DFT results

## PdGe [P213]
r2SCAN meta-GGA results
average C_abs/V of a small sphere in water (λ = 700–1350 nm): 3.5 μm² per μm³
average C_abs/V of a small sphere in water (λ = 400–700 nm): 12.6 μm² per μm³

## orthorhombic NbHg2S2 [Cmc2_1]
r2SCAN+rVV10 results
formation energy from the elements: -0.77 eV per atom

## orthorhombic NiZrP [Pnma]
r2SCAN meta-GGA results
formation energy from the elements: -1.19 eV per atom

## tetragonal GaInAu2Mg2 [P-4m2]
r2SCAN, from the optical spectrum results
plasma frequency of the Drude term: 7.35 eV

## orthorhombic Sc2Ba2O5 [Pbam]
r2SCAN meta-GGA results
remark: without LO-TO splitting
highest optical phonon frequency at Γ: 725 cm-1

## rhombohedral AgI [R3m]
r2SCAN+D4 results
remark: or more
mh* along the heaviest direction: 50 m_0

## Nd2Zr2O7 [Fd-3m]
r2SCAN meta-GGA results
remark: without LO-TO splitting
highest optical phonon frequency at Γ: 752 cm-1

## MgIr4Al3 [P4/mmm]
DFT (PBEsol) results
smallest principal value of the phonon-limited resistivity tensor at 300 K: 1.62 μΩ·cm
ratio of the resistivity along the least conductive direction to that along the most conductive: 1.06
phonon contribution to the electrical resistivity at 77 K (Ziman formula): 0.24 μΩ·cm
relative temperature coefficient of the electron-phonon resistivity, d(ln ρ)/dT, at 300 K: 0.39 % per K
Drude relaxation time at 300 K: 84.8 fs
ħω_p (PBEsol): 5.85 eV

## Li2CaIn [Fm-3m]
r2SCAN meta-GGA results
formation energy from the elements: -0.35 eV per atom

## tetragonal Mg2K3Cl7 [I4/mmm]
HSE06 hybrid DFT results
computed minimum direct band gap: 6.58 eV

## monoclinic WLa2O6 [P2/c]
r2SCAN meta-GGA results
optical permittivity ε_opt: 4.57
min. optical phonon freq. (Γ point): 58 cm-1
max. Gamma-point phonon frequency (incl. LO/TO splitting): 827 cm-1
average frequency ω_avg of the polar lattice vibrations: 153 cm-1

## MgHBr [R-3m]
r2SCAN meta-GGA results
computed band-gap energy: 3.12 eV

## trigonal Sr2TeCl2 [P-3m1]
r2SCAN+rVV10 results
ω_max(Γ) without LO-TO splitting: 186 cm-1
Raman shift of the most intense peak: 135 cm-1
dS/dΩ of the strongest Raman line with ω > 50 cm⁻¹: 121.3 10⁻⁹ per cm and steradian
total Raman scattering efficiency above 50 cm⁻¹ (excluding LO modes): 189.3 10⁻⁹ per cm and steradian
strongest-peak-to-total Raman area ratio A_peak/A_total: 64 %

## trigonal MgSrLi2Sb2 [P3m1]
r2SCAN meta-GGA results
V/N: 25.3 A^3/atom

## orthorhombic ZnPtGe [Pnma], wavelength: 633, thickness: 10
DFT (PBEsol) results
CIELAB b*: 21
CIELAB chroma C*ab: 21
solar absorptance αs (flat surface): 27 %
visible light transmittance of a film 10 nm thick: 42 %
hyperbolic bandwidth: 0.00 eV
reflectance contrast between polarisations at 633 nm: 4 points

## tetragonal Na3PO4
r2SCAN meta-GGA results
total magnetic moment per atom: 0.00 μ_B/atom

## tetragonal In2Pd [I4/mcm]
r2SCAN+rVV10 results
max. eigenvalue of the ωp tensor: 7.05 eV
ħω_p,max − ħω_p,min: 1.19 eV

## hexagonal PtBa2K2 [P6_3/mmc]
r2SCAN meta-GGA results
V/N: 55.9 A^3/atom

## HgGaBSe4 [I-4], gap: G0W0, wavelength: 589, thickness: 500
an independent-particle absorption spectrum (r2SCAN+rVV10, shifted to G0W0's gap) results
computed blueshift of the optical absorption onset from the electronic band gap: 0.03 eV
n(589 nm): 2.94
birefringence at 589 nm: 0.035

## cubic OsMgCaH6 [F-43m], element: H
a learned potential, harmonic, on a structure that the potential relaxed and DFT didn't results
frequency of the softest zone-centre optic mode with a machine-learning interatomic potential (negative when imaginary): 150 cm-1
MLIP highest zone-center phonon frequency without the non-analytical correction: 2048 cm-1
phonon ω_min over cell-doubling q (ML potential, < 0 if imaginary): 80 cm-1
imaginary soft-mode frequency from an ML potential (most negative value, 0 if none): 0 cm-1
phonon ω_max (MLIP): 2054 cm-1
first moment of the normalised phonon DOS from a machine-learned potential: 813 cm-1

## cubic Nd4N3S [Pm-3m]
PBEsol, at 300 K with vibrations results
atomic volume at 300 K with phonon contributions (PBEsol): 18.66 A^3/atom

## Ra2IrH4 [I4/mmm]
DFT (PBEsol) results
density: 8.23 g/cm^3
N(EF): 0.27 per eV per atom

## Cs12Zr6AsF33 [P1]
r2SCAN meta-GGA results
formation energy from the elements: -3.54 eV per atom

## rhombohedral SnRa3S4 [R3m]
r2SCAN+rVV10, averaged at 300 K results
average hole effective mass: 0.65 m_0